We ran r2SCAN on HSE06 geometries on a vacancy of Si next to interstitial O in beta-Si3N4 (space group P63/m) (charge +3, spin 1/2, about C1 symmetry, nucleus: N with 2 N at 1.35 to 1.36 Å and 1 O at 1.37 Å, part of the defect and with the most spin) and found that its quadrupolar coupling constant CQ for nitrogen-14 is -5.97 MHz and its local spin population from Voronoi analysis is 0.449 electrons.